First-principles data

Task: estimate the DD-PBE0 on HSE06 geometries result for substitutional palladium (Pd_C) in diamond (carbon) (charge -2, spin 1, about C3v symmetry, nucleus: C with 4 C at 1.52 to 1.55 Å, 3.93 Å from the atom with the most spin, mean of 6 alike).
Answer: isotropic ¹³C hyperfine coupling constant 20.4 MHz, anisotropic ¹³C HFC A_aniso (A∥ = A_iso + 2A_aniso) 1.52 MHz and Voronoi spin population of the atom 0.027 electrons

Task: estimate the PBEsol on HSE06 geometries result for the silicon self-interstitial (Si_i) in 4H-silicon carbide (space group P63mc) (4H polytype, charge +1, spin 1/2, about C1 symmetry, nucleus: C with 4 Si at 1.82 to 1.89 Å, 3.71 Å from the atom with the most spin) (remark: this charge is never the stable one; probably depends on the cell's size; sensitive to the k-mesh).
Answer: isotropic ¹³C hyperfine coupling constant 40.8 MHz, anisotropic ¹³C HFC A_aniso (A∥ = A_iso + 2A_aniso) 0.30 MHz and Voronoi spin population of the atom 0.012 electrons